First-principles data

PBEsol ΔSCF on r²SCAN+rVV10 geometries gives a surface Hf atom (bonded to 6 O, and to P of the adsorbate; 1.1 Å below the adsorbate-free surface's top heavy atom) beside intact adsorbed PH3 on hydroxylated monoclinic HfO2(001), with 7.6 bridging OH per nm² (coverage 0.95 per nm²) (remark: its lab check passed, but had no case like this; less sure for a transition metal in a compound) a Hf 4f7/2 core-level shift with respect to the substrate line of -0.02 eV.